- the first intermediate in the aqueous cleavage of the Si-N bond of Si(OPO(OH)2)(OH)2-NHSiH3 (a cluster model of nitride in phosphoric acid) by water (helped by H3PO4), 3 further explicit waters, etchant at 1 mol/L, associative path; at this point: adduct: B3LYP-D4/C-PCM Si-N distance (bond to the leaving group) 1.972 Å
- sixth intermediate in the aqueous cleavage of the Si-N bond of SiF2-NH in the ring SiF2NH(SiH2NH)2 (a cluster model of silicon nitride) by acid hydrolysis with H3O⁺, 3 further explicit waters, etchant at 1 mol/L, associative path; at this point: adduct: B3LYP-D4/C-PCM Si-N distance (bond to the leaving group) 1.965 Å
- the intermediate in the aqueous cleavage of the Si-N bond of Si(SiH3)(NH2)2-NHSiH3 (a cluster model of silicon-rich nitride) by OH⁻, 3 further explicit waters, etchant at 1 mol/L, associative path; at this point: adduct: B3LYP-D4/C-PCM Si-N distance (bond to the leaving group) 1.774 Å, Si-O distance (new bond) 1.812 Å, angle between the new bond and the bond to the leaving group 90 degrees
- transition state of the gas-phase reaction Si(CH3)2(N(CH3)2)2 + cyclo[OSiH2OSiH2OSiH2] → Si(CH3)2(N(CH3)2)(OSiH2OSiH2OSiH2N(CH3)2), singlet path; second reactant: a molecular model of a siloxane ring of three Si; surface modeled: silica: ωB97X-D3(BJ) Si-N distance (breaking bond) 1.93 Å, Si-N Mayer bond order (breaking bond) 0.71, Si-O distance (breaking bond) 1.83 Å, Si-O Mayer bond order (breaking bond) 0.68, Si-O distance (forming bond) 1.81 Å, Si-O Mayer bond order (forming bond) 0.75